Simulation summary

compound; theory; remark; activation enthalpy at 298 K (from separated reactants, quartet path) [kJ/mol]
the gas-phase protolysis Rh(NH2)2F4 + NH3 → Rh(NH2)3F3 + HF; PBE0-D3(BJ)//ωB97X-D3(BJ); the same calculation in ωB97M-V missed its lab check on activation energies; 27.2